formula & space group & system & functional & remark & result \\
\hline
rock salt TiC & Fm-3m, no. 225 & B(C) & PBEsol & not checked against measurements & ΔE_f at a hydrostatic volume change ΔV/V_0 = -1.5% 56 meV; ΔE_f at a hydrostatic volume change ΔV/V_0 = +1.5% -56 meV; formation energy shift under -2% in-plane biaxial strain on (001) 121 meV; formation energy shift under +2% in-plane biaxial strain on (001) -113 meV; formation energy change ΔE_form (uniaxial stress ∥ [100], -1% strain) 24 meV; formation energy change ΔE_form (uniaxial stress ∥ [100], +1% strain) -23 meV \\
conversion of H2O* + Cl* into HCl* + OH* on the Si-terminated PtSi(011) slab (bulk cell with b < a < c) & - & - & harmonic transition-state theory on r2SCAN+rVV10//rev-vdW-DF2 & the same calculation in rev-vdW-DF2 missed its lab check on barriers & log10 of the reverse rate constant in s⁻¹ at 300 °C, per site at unit coverages 11.9 \\
clean C54-TiSi2(001) surface & - & reaction MoCl5 → MoCl4* + Cl* at a full inhibitor layer of acetylacetone (enol) (bound by Hacac → C5H7O2* + H*; 2.6 per nm²), in-plane cell area 1.57 nm² & rev-vdW-DF2//r2SCAN+rVV10 & not checked against measurements; other bonds change too; the inhibitors move aside, over an unknown barrier; the slab has a lower form & reaction energy from the separated reactants to the adsorbed products -2.00 eV \\
pristine ruthenium (0001) substrate & - & O atom (bonded to Ru, and to 2 Ru of the surface; one of 2 alike) of intact adsorbed RuO4, areal coverage of 0.99 per square nanometer & r2SCAN ΔSCF on r2SCAN+rVV10 geometries & not checked against measurements; partly dissociated, with a bond stretched by over 18%; at best metastable, as a reacted form is lower & O 1s core-level shift (CLS) from O bound to Ru in gas-phase RuO4 after conversion to the vacuum scale by adding the adsorbate-free surface's work function -4.67 eV; initial-state contribution to the O 1s core-level shift relative to O bonded to Ru in gas-phase RuO4, with the work function of the adsorbate-free surface added -1.20 eV; screening term in ΔE_B(O 1s) relative to Ru-bound O in RuO4(g), with the adsorbate-free work function φ added to the Fermi-referenced E_B -3.47 eV \\
polar orthorhombic (Pca21) ZrO2 with Y on 3.12% of the cation sites, Ga on 3.12% of the cation sites and compensating vacancies on 1.56% of the O sites & - & stress-free, one quasi-random Zr30YGaO63 cell, single domain, axis 1 the long one and 3 along the polarization as counted from fluorite & r²SCAN & not checked against measurements & elastic tensor component C11 323 GPa; elastic tensor component C22 382 GPa; elastic tensor component C33 381 GPa; elastic tensor component C23 128 GPa; elastic tensor component C13 100 GPa; elastic tensor component C12 132 GPa \\
pristine (111) facet of Au & - & ordered monolayer of the phosphonic acid C8H19O3P (R-PO(OH)2 → RPO3* + H2, R = octyl), 2-molecule cell, 3.92 molecules/nm² & BEEF-vdW on rev-vdW-DF2 geometries & not checked against measurements; without the herringbone reconstruction & monolayer formation energy per molecule from the uncoated substrate and the vapor (negative values favorable) 1.20 eV; work function Φ of the uncoated substrate 5.39 eV \\
decomposition of adsorbed CH3C(O)2CHC(CH3)O to adsorbed CH3C(CH)O and adsorbed CH3C(O)O on the Cu(111) surface & - & - & harmonic transition-state theory on RPBE//rev-vdW-DF2 & - & log10 k_fwd (s⁻¹) at 200 °C 10.2; log10 k_fwd (s⁻¹) at 300 °C 10.8; log10 k_fwd (s⁻¹) at 400 °C 11.3; log10 of the reverse rate constant in s⁻¹ at 300 °C, per site at unit coverages -4.2 \\
CHCCH adsorbate on the N/Ti-terminated TiN(100) facet & - & - & rev-vdW-DF2 & - & shortest adsorbate-to-substrate C–Ti bond distance 2.14 Å; carbon–hydrogen bond length in the adsorbate 1.09 Å; C–C bond length in the adsorbate 1.31 Å \\
third transition state in the aqueous cleavage of the Si-N bond of Si(NHSiH3)2F-NHSiH3 (a cluster model of silicon nitride) by F⁻ with NH4⁺ & - & 3 further explicit waters, etchant at 1 mol/L, its parts already together, associative path; at this point: Si-N breaks & ωB97M-V/SMD//B3LYP-D4 & - & Si-N Wiberg bond order (bond to the leaving group) 0.16; central Si atomic charge (IAO) 1.90 e; IAO atomic charge on the departing N atom -1.00 e \\
hydroxylated (-111) surface of monoclinic HfO2, bearing 2.3 terminal and 2.3 bridging OH groups per square nanometre & - & reaction O-H* + Si(OEt)4 → O-Si(OEt)3* + EtOH (first ligand exchange), in-plane supercell area 1.31 nm² & transition-state theory on HSE06-D3(BJ)//r2SCAN+rVV10 & r2SCAN+rVV10 missed its lab check on barriers; the products lie above the transition state & lg(k/s⁻¹), adsorbed state → TS, at 100 °C 5.0; lg(k/s⁻¹), adsorbed state → TS, at 200 °C 6.6; lg(k/s⁻¹), adsorbed state → TS, at 300 °C 7.7; lg(k/s⁻¹), adsorbed state → TS, at 400 °C 8.4 \\
hydroxylated alpha-phase Al2O3 (0001) with 15.3 × 10¹⁴ bridging OH groups per cm² & - & surface Al atom (bonded to 5 O; 1.4 Å below the adsorbate-free surface's top heavy atom) beside the adsorbed product of the step O-MoF5* + H2O → O-MoF4(OH)* + HF (earlier: MoF6 binds at O-H and loses F as HF), areal coverage of 0.73 per square nanometer & HSE06 ΔSCF on r2SCAN+rVV10 geometries & its lab check passed, but had no case like this; the product may have lower forms & ΔE_B(Al 2p3/2) relative to the substrate line 0.57 eV \\
the gas-phase reaction Si(CH3)3(OC(CH3)(CHC(CH3)(O))) → Hacac + Si(CH2)(CH3)2 & - & Hacac: acetylacetone (enol) & ωB97M(2)//PBE0-D3(BJ) & not checked against measurements & 298 K enthalpy of reaction 270.0 kJ/mol \\
amorphous SiO2 with 4.1 OH per nm² & - & reaction C11H19O2* + H2 → Hthd + H* at a full inhibitor layer of 2,2,6,6-tetramethyl-3,5-heptanedione (enol) (bound by Hthd + OH* → C11H19O2* + H2O; 1.4 per nm²), 1.45 nm² cell, gas at 10 Pa & transition-state theory on HSE06-D3(BJ)//r2SCAN+rVV10 & r2SCAN+rVV10 missed its lab check on layers' densities and losses; one patch of a glass that a learned potential made; the reference surface relaxed to a lower form; the slab has a lower form & k_B T² d ln k/dT for the reaction from the adsorbed state at 250 °C 1.92 eV; log10 of the first-order rate constant for reaction of the adsorbed species, in s⁻¹, at 250 °C -7.6; log k_b (base 10, backward reaction, s⁻¹) at 250 °C -0.2; Arrhenius activation energy for desorption of the gaseous product at 250 °C 0.84 eV; lg(k_des/s⁻¹) for gaseous product desorption, T = 250 °C 9.8; log10 of the reactive sticking probability at 250 °C -21.4 \\
hydroxylated (-111) surface of monoclinic ZrO2, with 4.5 bridging OH groups per nm² & - & reaction [C5H7O2]* + MoO2Cl2 → Cl* + [C5H7O2]MoO2Cl* at a full inhibitor layer of acetylacetone (enol) (bound by Hacac + OH* → C5H7O2* + H2O; 3.0 per nm²), 10 Pa gas pressure, 1.33 nm² cell & transition-state theory on optB88-vdW//r2SCAN+rVV10 & not checked against measurements; an unconfirmed saddle; with estimated vibrations & log10 of the first-order rate constant for reaction of the adsorbed species, in s⁻¹, at 400 °C 5.6 \\
reaction Cu(iPr-amd)* → Cu* + iPr-amd* on Al-terminated θ-CuAl2(001) & - & iPr-amd: N,N'-diisopropylacetamidinate & harmonic transition-state theory on rev-vdW-DF2 & this method missed its lab check on barriers; the saddle has no imaginary mode on a rigid slab & log10 k_fwd (s⁻¹) at 200 °C 5.9; log10 k_fwd (s⁻¹) at 300 °C 7.0; log10 k_fwd (s⁻¹) at 400 °C 7.8; common logarithm of the reaction probability per molecule striking the surface from the gas at 300 °C 0.0 \\
gas-phase dissociation FeCp(CO)⁺ → FeCp⁺ + CO & - & - & ωB97M-V//ωB97X-D3(BJ) & not checked against measurements; a ground state's spin is unsure & ΔE of dissociation at 0 K 1.23 eV \\
gaseous Mo(OH)3 & - & name: trihydroxomolybdenum & ωB97X-D3(BJ) & - & energy of zero-point vibrations 1.079 eV; lowest normal-mode frequency (harmonic) 149 cm⁻¹; highest harmonic vibrational frequency 3870 cm⁻¹ \\
gaseous Rh(CO)(N2)⁺ & - & triplet, cation of: carbonyl(dinitrogen)rhodium & ωB97X-D3(BJ) & - & charge on the Rh atom from Hirshfeld population analysis (HPA) 0.64 e; net Hirshfeld charge on coordinated CO 0.18 e; Hirshfeld charge on the dinitrogen ligand 0.18 e; spin population (Hirshfeld) of the rhodium atom 1.94; Hirshfeld N_α − N_β for the carbonyl ligand 0.04; Hirshfeld spin population on the dinitrogen ligand 0.02 \\
one Ta atom filling a monovacancy 2.2 Å beneath the Ir(111) surface & - & - & r2SCAN+rVV10 on rescaled rev-vdW-DF2 geometries & the same calculation in rev-vdW-DF2 missed its lab check on pure metals & Ta_Ir defect formation energy with chemical potentials from solid Ta and solid Ir -3.08 eV; E_segr from a like site at 4.4 Å depth to this site (negative if exothermic) -0.68 eV \\
Si dangling bond (three O back bonds) near the interface of SiO2 with the polar faces of 4H-SiC & - & 4.6 Å into the amorphous SiO2 from interface 1, the Si face, (0001), of 4H-SiC against SiO2, total charge 0, reaction: Si-Cl + H2O → Si-OH + HCl & HSE06 & one path at one site in one model; the bonds that change differ from those named; an end point may not be fully relaxed; not checked against measurements & forward barrier height 1.32 eV \\
Ta4N3 & I4/mmm & Ni migration by the vacancy mechanism, an ordered alloy, on Ta's site, paired with a vacancy of Ta & PBEsol on r2SCAN geometries & the same calculation in r2SCAN missed its lab check & extrinsic diffusion activation energy (fixed vacancy concentration) 3.73 eV \\
an isolated pair of neutral Al and Cu atoms & - & lowest electronic state found, classical scattering by the repulsive part of the potential, by centre-of-mass energy & scalar-relativistic r2SCAN & not checked against measurements & elastic momentum-transfer cross section Q_m at 100 eV 2.83 Å²; elastic momentum-transfer cross section Q_m at 300 eV 1.72 Å²; elastic momentum-transfer cross section Q_m at 1000 eV 0.842 Å²; elastic momentum-transfer cross section Q_m at 3000 eV 0.388 Å² \\
dissociative electron attachment to gas-phase Ru(OH)2 forming OH⁻ and Ru(OH) & - & - & ωB97M-V//ωB97X-D3(BJ) & not checked against measurements & thermodynamic threshold energy at 0 K 2.17 eV \\
pair of neutral He and Ir atoms in vacuum & - & sign convention: + for a positive Ir end, state: lowest found & scalar-relativistic r2SCAN & - & μ(R = 0.35 Å) 0.73 D; μ(R = 0.4 Å) 0.87 D; μ(R = 0.45 Å) 0.98 D; μ(R = 0.5 Å) 1.08 D; μ(R = 0.6 Å) 1.21 D; μ(R = 0.7 Å) 1.23 D \\